Computed values

ωB97M-V//PBE0-D3(BJ) run on the gas-phase reaction Pd(PF3)4 → Pd(PF3)3 + PF3 (remark: not checked against measurements) finished: reaction Gibbs free energy at 298 K and 1 bar = 21 kJ/mol, reaction Gibbs free energy at 500 K and 1 bar = -20 kJ/mol, reaction Gibbs free energy at 700 K and 1 bar = -61 kJ/mol